First-principles data

| crystal | symmetry | system | theory | remark | result |
|---|---|---|---|---|---|
| ferroelectric orthorhombic HfO2 | - | Ti–F defect pair (Ti_Hf–F_O), charge +2, spin 1/2, on the O site with 3 Hf at a mean 2.10 Å, about C1 symmetry, nucleus: F with 2 Hf at 2.10 to 2.22 Å and 1 Ti at 2.47 Å, part of the defect, 2.77 Å from the atom with the most spin | PBEsol on HSE06 geometries | the electron may be partly the host's own | integrated spin magnetization in the atom's Voronoi volume -0.001 electrons |
| amorphous oxide with a metal composition of In:Ga:Zn = 1:4:1 | - | O atom (bonded to 2 Ga and 1 Zn; 3.35 Å from the defect) at interstitial H (charge -1; as H on metal; nearest metals Ga at 1.6 Å, Ga at 1.8 Å, Zn at 2.8 Å, Ga at 3.1 Å and In at 3.2 Å) | r²SCAN | such values missed their lab check; a learned potential made the glass; usually not the lowest form at this charge | ¹⁷O C_Q 3.61 MHz; asymmetry parameter of the nuclear quadrupole interaction 0.88 |
| acetic acid adsorbed on GaAs(100)-(2×2), ending in As dimers with one H each | - | coverage 0.78 per nm², intact | r2SCAN+rVV10 | - | deformation energy of the surface 0.02 eV; ΔE_def of the adsorbate 0.03 eV; adsorbate-surface interaction energy relative to the deformed fragments -0.62 eV; non-local dispersion part of the adsorption energy -0.22 eV |
| rock-salt MgO with 1 Hf for Mg and 1 Mg vacancy in 16 formula units | - | lowest arrangement found, stress-free, space group I4/mmm, pseudocubic axes a ≤ b ≤ c, single domain at 0 K and fixed strain | LDA | not checked against measurements; r2SCAN+rVV10 misses the rise in permittivity seen in real (Be,Mg)O films | effective k value along c over ±1 MV/cm 11.3; change in c-axis polarization from 0 to 1 MV/cm 0.91 μC cm⁻²; stored energy density ∫E dP from 0 to 1 MV/cm along c 0.45 J/cm³ |
| monoclinic ZrO2 | - | Ti–C defect pair (Ti_Zr–C_O), charge -1, spin 1/2, on the O site with 4 Zr at a mean 2.21 Å, about C1 symmetry, nucleus: Zr with 6 O at 2.04 to 2.32 Å and 1 C at 2.26 Å, 2.26 Å from the atom with the most spin | PBEsol on HSE06 geometries | hardly checked against measurements for such a metal; this charge is never the stable one; the isotropic part lacks core polarization | b(⁹¹Zr) (axial hf coupling, A∥ = a + 2b) -5.30 MHz |
| amorphous oxide with a metal composition of In:Ga:Zn = 10:1:1 | - | In atom (bonded to 6 O; 3.62 Å from the defect) at interstitial H (charge +1; as a hydroxyl; nearest metals Zn at 2.5 Å, In at 2.8 Å, In at 2.9 Å, In at 3.0 Å and In at 3.0 Å) | HSE06 on r2SCAN geometries | such values missed their lab check, which had only other elements; a learned potential made the glass; the structure isn't a minimum in HSE06; includes a lasting rearrangement of the glass | indium-115 quadrupolar coupling C_Q 123 MHz |
| Hf(N(CH3)2)3(NH2)Cp adsorbed on Hf/N-terminated HfN(100) | - | - | rev-vdW-DF2 | this method missed its lab check | ΔE_f [Hf(s), CH4(g), NH3(g), H2(g) reference] 4.97 eV |
| fragmentation of surface-bound Co(CO)3(NO) into surface-bound Co(CO)3 and NO on CoAl(110) with Al/Co termination and a pre-existing Co adlayer of 17.6 atoms nm⁻² | - | 0.91 nm² cell | r2SCAN+rVV10//rev-vdW-DF2 | the same calculation in rev-vdW-DF2 missed its lab check on clean surfaces' barriers; the energy of spin polarization is rev-vdW-DF2's; it may split as it lands; no saddle was found on the path; the slab's lower magnetic state isn't used | peak energy of the proposed reaction pathway with respect to the adsorbed reactant 0.69 eV |
| quartz (SiO2) | P3221 | O–S defect pair (O_i–S_O), charge -1, spin 1/2, about C1 symmetry, nucleus: O with 2 Si at 1.59 to 1.77 Å, part of the defect, 2.4 Å from the atom with the most spin | DD-PBE0 on HSE06 geometries | this charge is never the stable one; the sign means little, as η is near 1 | ¹⁷O nuclear quadrupole coupling e²Qq/h 4.12 MHz |
| ordered Mg0.25Zn0.75Se | P-43m | Na at an interstitial site (Na_i), an ordered alloy | HSE06 | - | Na–Zn nearest-neighbour bond length for charge +1 2.71 angstrom |
| MgO | Fm-3m | C on O's site, net spin 1 μB at charge +3 and 2 μB at charge +2, in a metastable form at charge +3 | HSE06 + one-dimensional multiphonon theory | it has rearranged away from the named sites; one charge is never the lowest (negative U); one vibration describes it poorly; the repulsion is overstated; such values missed their lab check badly, and real capture can be far faster | hole capture cross section by direct multiphonon emission at room temperature for the defect in charge state +2 6.4e-23 cm²; hole capture cross section by direct multiphonon emission at 150 K for the defect in charge state +2 1.1e-24 cm²; hole capture cross section by direct multiphonon emission at 450 K for the defect in charge state +2 4.6e-22 cm²; direct multiphonon rate coefficient for hole capture at room temperature into the defect with initial charge q = +2 5e-16 cm³/s; thermal activation energy of σ_p near 300 K, hole capture by the defect in charge state +2 0.14 eV |
| sphalerite ZnTe | - | N incorporated on the Te sublattice (N_Te), charge -1, no free-carrier scattering, 1e20 defects/cm³ | HSE06 (partly with r2SCAN force constants) + T-matrix and Boltzmann transport | the same calculation in r2SCAN missed its lab check on dopants that give free carriers; the defect's scattering is probably a little low | phonon thermal conductivity k_ph at room temperature for a Casimir length of 20 nm 2.27 W m⁻¹ K⁻¹; phonon thermal conductivity k_ph at room temperature for a Casimir length of 100 nm 4.47 W m⁻¹ K⁻¹; phonon thermal conductivity k_ph at room temperature for a Casimir length of 1000 nm 8.73 W m⁻¹ K⁻¹ |